Calculated properties

* amorphous SiO2 with 4.1 Si-CH3 per nm², reaction Ru(tmm)(CO)3 → Ru(tmm)(CO)2* + CO (Ru(tmm)(CO)3 = tricarbonyl(trimethylenemethane)ruthenium), 1.45 nm² cell: ωB97M-V//r²SCAN+rVV10 (remark: not checked against measurements; may include the release of crowding strain; one patch of a glass that a learned potential made; the slab may have a lower form) reaction energy to the adsorbed products, relative to the separated reactants 0.61 eV, net reaction energy with reactants and products at infinite separation 0.83 eV, reaction energy for desorption of the gaseous product 0.23 eV
* a-InGaZnO (In:Ga:Zn = 4:2:3), O atom (bonded to 4 In; 2.56 Å from the defect) at interstitial H (charge -1; as a hydroxyl; nearest metals Zn at 2.5 Å, In at 2.7 Å, In at 2.7 Å, In at 2.9 Å and Ga at 3.1 Å): LAK on r²SCAN geometries (remark: such values missed their lab check; a learned potential made the glass; it may ionize in a larger cell; metals trap two of the electrons, and in HSE06 such forms are almost never as stable as charge +1) ¹⁷O QCC (C_Q) -2.16 MHz
* InGaZnO4 in P2/m, defect pair of Hf replacing In and Li replacing Zn (HfIn–LiZn), with its cations ordered, in its lowest form at each charge: DD-r²SCAN (remark: not checked against measurements) Ω_rel at q = 0 -3.7 Å^3, slope of the defect formation energy versus biaxial strain in the (001) plane (tensile positive) for charge state 0 2 meV/%, ∂E_form/∂ε for [100] uniaxial loading with free lateral relaxation, tensile strain positive, charge 0 -13 meV/%
* β-Ga2O3, Zn replacing Ga (ZnGa), charge +1, spin 1, on the Ga site with 4 O at a mean 1.84 Å, about Cs symmetry, nucleus: Zn with 4 O at 1.85 to 2.01 Å, part of the defect, 2.01 Å from the atom with the most spin: r²SCAN on HSE06 geometries quadrupole coupling constant of ⁶⁷Zn -28.4 MHz, integrated spin magnetization in the atom's Voronoi volume 0.020 electrons
* added oxygen atom in amorphous WN, mean over cells, without zero-point energy: r2SCAN (remark: not checked against measurements; one hop may have a higher saddle; an unconverged hop may be higher; leaves out a cell with no converged saddle; for H in metallic glasses such barriers are mostly above the measured ones; a learned potential made the glass) permeability activation energy EΦ per atom referenced to ³O2(g) -0.03 eV
* 2H-WS2:Cl (P63/mmc, [Cl] = 7.7×10²⁰ cm⁻³, 2.08% of S sites), bulk layered crystal, periodic array of neutral dopants, at the undoped r2SCAN+rVV10 lattice, no spin-orbit coupling: LAK on r²SCAN+rVV10 geometries (remark: not checked against measurements; its carriers are neither clearly free nor bound) Cl contribution to the conduction band minimum 1.5 %, conduction-band-edge spin splitting ΔEc (minority − majority) 0.052 eV
* a-InGaZnO (In:Ga:Zn = 1:1:2), O atom (neighbours In at 2.07 Å (which has 3 O), In at 2.08 Å (6 O), In at 2.13 Å (6 O); 3.4 Å from the defect) at an O vacancy holding one H (charge 0; as H on metal; the missing O was bonded to 3 In and 1 Zn; nearest metals Zn at 1.9 Å, In at 2.2 Å, In at 2.8 Å, In at 3.4 Å and Zn at 3.8 Å): r2SCAN (remark: not checked against measurements; a learned potential made the glass; this form is never the stable one in HSE06) isotropic ¹⁷O hyperfine constant a_iso -61.4 MHz, smallest-magnitude principal value of the ¹⁷O hyperfine tensor -43.7 MHz, intermediate-magnitude principal value of the ¹⁷O hyperfine tensor -44.3 MHz, principal ¹⁷O hyperfine coupling constant of largest magnitude -96.1 MHz
* pristine rhodium (111) substrate, Xe atom (bonded to Rh of the surface) of reacted XeF2 (split into Xe (on Rh) and 2 × F (on Rh)), coverage 1.01 per nm²: r²SCAN on r²SCAN+rVV10 geometries (remark: other products may be lower) Q_Bader of Xe (ground state) 0.09 e, final-state Bader charge of Xe, including the core-hole charge 0.81 e, Bader electrons gained by the adsorbate upon core-hole creation (overestimates the charge transfer) 0.34
* GaN in F-43m, (111) nanotwin three interplanar spacings thick, both faces together: r2SCAN (remark: not checked against measurements) planar fault energy -54.7 mJ/m², unrelaxed fault energy -54.2 mJ/m²
* reaction CpH* → (Cp)* + H* on Al-terminated θ-CuAl2(001): rev-vdW-DF2 (remark: not checked against measurements) reaction energy with each species adsorbed separately 0.42 eV
* a-InGaZnO (In:Ga:Zn = 1:2:1), In atom (bonded to 5 O; to 6 O without the defect; 3.94 Å from the defect) at an O vacancy holding one H (charge -1; as H on metal; the missing O was bonded to 1 In, 2 Ga and 1 Zn; nearest metals Zn at 1.8 Å, In at 2.2 Å, Ga at 2.4 Å, Ga at 3.1 Å and Zn at 3.4 Å): HSE06 on r²SCAN geometries (remark: such values missed their lab check, which had only other elements; a learned potential made the glass; it may ionize in a larger cell; metals trap two of the electrons, and in HSE06 such forms are almost never as stable as charge +1; the sign means little, as η is near 1) indium-115 quadrupolar coupling C_Q -254 MHz
* 4-atom copper cluster supported on β-Si3N4(10-10) bearing 4.5 NH2 and 4.5 NH per square nanometre, unreacted with the surface: HSE06+D3(BJ)//r²SCAN+rVV10 (remark: the same calculation in r2SCAN+rVV10 missed its lab check; may include a change of the surface itself; an atom lies within the surface) energy of the heaped or upright form less the flat-lying form 0.07 eV
* gaseous Zr(iPr)(OMe)3⁻, doublet, anion of: isopropyltrimethoxozirconium: ωB97X-D3(BJ) (remark: the ion is at best metastable) distance from central Zr to ligand C 2.315 Å, shortest centre–ligand Zr–O bond distance 2.000 Å, longest center-to-ligand Zr–O distance 2.015 Å, smallest ∠(C–Zr–O) 88 degrees, widest angle at zirconium between Zr–C and Zr–O bonds 129 degrees, minimum bond angle θ(O–Zr–O) 97 degrees
* the reaction AlH(CH3)2F* → AlH(CH3)2* + F* on Al/Rh-terminated RhAl(110): harmonic transition-state theory on r²SCAN+rVV10//rev-vdW-DF2 (remark: the same calculation in rev-vdW-DF2 missed its lab check on barriers; a pose with a barely broken bond is lower) log10 of the rate constant of the forward reaction in s⁻¹ at 200 °C 5.1, log10 of the rate constant of the forward reaction in s⁻¹ at 300 °C 6.5, log10 of the rate constant of the forward reaction in s⁻¹ at 400 °C 7.5
* pristine tungsten (110) substrate, C atom (bonded to 2 O and C, and to W of the surface) of intact adsorbed EtCOOH, coverage 0.88 per nm²: PBEsol ΔSCF on r²SCAN+rVV10 geometries (remark: not checked against measurements) shift in carbon 1s binding energy from that of C bonded to 2 O and C in propionic acid vapor, once the pre-adsorption surface work function is added -3.37 eV
* indium gallium oxide (amorphous, 1 In per 1 Ga), O atom (bonded to 1 In and 3 Ga at 1.88 to 2.34 Å), defect-free, quenched sample 3: r2SCAN (remark: such values missed their lab check; a learned potential made the glass; the sign means little, as η is near 1) ¹⁷O QCC (C_Q) -3.23 MHz, η (EFG) 0.93
* H–Hf pair (neutral atoms, isolated), lowest electronic state found, head-on collision, by centre-of-mass energy: scalar-relativistic Hartree-Fock (remark: not checked against measurements) minimum internuclear distance at a collision energy of 300 eV 0.3649 Å, minimum internuclear distance at a collision energy of 1000 eV 0.221 Å, minimum internuclear distance at a collision energy of 3000 eV 0.1273 Å
* indium zinc oxide (amorphous, 2 In per 1 Zn), In atom (neighbours O at 2.10, 2.14, 2.18, 2.30 and 2.50 Å; H at 1.83 Å; nearest metal In at 3.17 Å; 1.83 Å from the defect) at an O vacancy holding two H (charge +2; as one H on metal and a hydroxyl; the missing O was bonded to 4 In; nearest metals In at 2.1 Å, In at 2.2 Å, In at 2.7 Å, In at 3.1 Å and In at 3.5 Å): r2SCAN (remark: such values missed their lab check, which had only other elements; a learned potential made the glass) indium-115 quadrupolar coupling C_Q 358 MHz, η (EFG) 0.22
* monoclinic HfO2 in P2_1/c, vacancy on the Hf sublattice (VHf), net spin 1 μB at charge -3 and 0 μB at charge -4: HISS (remark: one charge is never the lowest (negative U); the host also self-traps holes; such values missed their lab check) emission FWHM at 0 K for hole capture in charge state -4 0.54 eV
* (CH3)3SiCl adsorbed on the clean AlN(10-10) surface, coverage 1.08 per nm², intact: RPBE-D3//r²SCAN+rVV10 (remark: not checked against measurements; at best metastable, as a reacted form is lower in r2SCAN+rVV10) Ead (negative values indicate attraction to the surface) -0.98 eV
* diamond-cubic Ge in Fd-3m, W on Ge's site: HSE06 (remark: an unsure finite-size correction; spin-orbit coupling matters here, and is left out; less sure for a partly filled d or f shell; a charge may not be stable; this method missed its lab check) acceptor ionization energy (0/-) 0.70 eV, transition level ε(0/-) measured down from the CBM 0.06 eV
* SiO adsorbed on the Si-terminated (112) surface of tetragonal MoSi2: rev-vdW-DF2 (remark: this method missed its lab check on binding energies; the surface itself rearranges) G_ads (harmonic), 10 Pa, 200 °C -1.23 eV, G_ads (harmonic), 10 Pa, 300 °C -0.98 eV, G_ads (harmonic), 10 Pa, 400 °C -0.74 eV
* polar orthorhombic (Pca21) ZrO2 with Al on 6.25% of the cation sites, Ga on 6.25% of the cation sites and compensating vacancies on 3.12% of the O sites, stress-free, one quasi-random Zr28Al2Ga2O62 cell, single domain, axis 1 the long one and 3 along the polarization as counted from fluorite: LDA (remark: not checked against measurements; the polar phase is strongly distorted) d33 -6.0 pm/V, d31 14.4 pm/V, d32 -5.6 pm/V, d15 1.7 pm/V, d24 25.9 pm/V, effective piezoelectric coefficient d33,f of a clamped film along c -4.23 pm/V
* anatase (TiO2), Sc replacing Ti (ScTi), in its lowest form at each charge: r2SCAN (remark: not checked against measurements) V_rel (q = -1, EF = VBM) 6.1 Å^3, relaxation volume for q = -1, EF at the CBM 6.6 Å^3, ∂E^f/∂ε_biax, (001) plane, tensile ε > 0, q = -1, EF = VBM -110 meV/%, dE_f/dε (uniaxial stress ∥ [100], tensile ε > 0, q = -1, EF = E_VBM) -44 meV/%
* pristine p(2×2)-reconstructed Si(100) with buckled dimers, surface Si atom (bonded to 3 Si, and to C of the adsorbate; 0.3 Å below the adsorbate-free surface's top heavy atom; one of 4 alike) beside intact adsorbed benzene, coverage 0.85 per nm²: PBEsol ΔSCF on r²SCAN+rVV10 geometries Si 2p3/2 core-level binding energy (CLBE, from the surface's pre-adsorption vacuum level, aligned to one measured peak) 104.35 eV, Si 2p3/2 binding energy shift relative to the substrate peak 0.01 eV
* bare Mo(110), benzoic acid adsorbed, 1.12 nm² cell: RPBE//r²SCAN+rVV10 (remark: not checked against measurements) ΔE_ads for the molecularly adsorbed state (negative = stable) -1.50 eV
* indium gallium oxide (amorphous, 2 In per 1 Ga), O atom (bonded to 2 In and 1 Ga; 1.58 Å from the defect) at interstitial H (charge +1; as a hydroxyl; nearest metals In at 2.4 Å, In at 2.6 Å, In at 2.7 Å, In at 2.7 Å and Ga at 2.9 Å): r2SCAN (remark: not checked against measurements; a learned potential made the glass; without the cell's charged background, about 0.2 eV higher per unit of positive charge; with the core hole its sign may differ) initial-state O 1s core-level binding energy shift relative to the O average in the defect-free film -0.14 eV, initial-state O 1s core-level binding energy shift relative to the same atom in the defect-free structure 0.44 eV
* ligand-transfer intermediate in the gas-phase reaction AlH(CH3)2 + Zn(C2H5)2 → Al(C2H5)(CH3)2 + ZnH(C2H5), singlet, with both the old and the new bonds: ωB97X-D3(BJ) Zn-H bond distance (bond that forms during the reaction) 1.67 Å, Zn-H MBO (bond formed on reaction) 0.64
* a-InGaZnO (In:Ga:Zn = 1:4:1), In atom (bonded to 5 O; 2.91 Å from the defect) at an O vacancy (charge +2; the missing O was bonded to 1 In and 2 Ga; nearest metals Ga at 2.1 Å, Ga at 2.3 Å, Ga at 2.5 Å, In at 2.9 Å and Ga at 2.9 Å): r2SCAN (remark: such values missed their lab check, which had only other elements; a learned potential made the glass) indium-115 quadrupolar coupling C_Q -152 MHz, η (EFG) 0.64
* H-covered 3C-SiC(001)-2×1, band of the bend of SiH bonded to two C and Si (the higher in wavenumber of 2 such; 3 modes per cell) at the reacting site before the step CH3(g) + H* → CH4(g) (at a surface Si atom), 1.5 nm² cell: r²SCAN+rVV10 (remark: less sure, as it couples to atoms that were held) intensity-weighted average harmonic wavenumber 752 cm⁻¹, ν̃_harm with H replaced by ²H 564 cm⁻¹
* the gas-phase dissociative ionization e⁻ + SiHCl2 → SiCl2⁺ + H + 2 e⁻: PBE0-D3(BJ)//ωB97X-D3(BJ) (remark: not checked against measurements) thermochemical onset at 0 K 11.52 eV
* amorphous In-Ga-Zn oxide (In:Ga:Zn = 10:1:1), Ga atom (bonded to 4 O; 3.92 Å from the defect) at an O vacancy holding one H (charge +1; as H on metal; the missing O was bonded to 3 In; nearest metals In at 2.1 Å, In at 2.2 Å, In at 2.3 Å, In at 3.5 Å and In at 3.8 Å): HSE06 on r²SCAN geometries (remark: such values missed their lab check; a learned potential made the glass) ⁷¹Ga quadrupolar coupling constant C_Q 16.9 MHz